Calculated properties

compound & system & theory & Eckart tunnelling factor κ at 100 °C for the highest TS & Eckart tunnelling factor κ at 200 °C for the highest TS & Eckart tunnelling factor κ at 300 °C for the highest TS & Eckart tunnelling factor κ at 400 °C for the highest TS \\
\hline
gas-phase ligand exchange InCp + Al(CH3)3 → In(CH3) + Al(CH3)2Cp & - & ωB97M-V//ωB97X-D3(BJ) & 1 & 1 & 1 & 1 \\
gas-phase reaction MoF6 + cyclo[NHSiH2NHSiH2] → Mo(NHSiH2NHSiH2F)F5 & second reactant: a molecular model of a silazane ring of two Si; surface modeled: silicon nitride & ωB97M-V//ωB97X-D3(BJ) & 1 & 1 & 1 & 1 \\
gas-phase protolysis Ir(EtCp)(chd) + HCl → Ir(chd)Cl + EtCpH & EtCpH: 1-ethylcyclopentadiene, chd: 1,3-cyclohexadiene & ωB97M-V//ωB97X-D3(BJ) & 1 & 1 & 1 & 1 \\
gas-phase silylation Ti(N(CH3)2)2Cl2 + SiH4 → Ti(N(CH3)2)(SiH3)Cl2 + HN(CH3)2 & - & ωB97M-V//ωB97X-D3(BJ) & 4.1 & 2.3 & 1.7 & 1.5 \\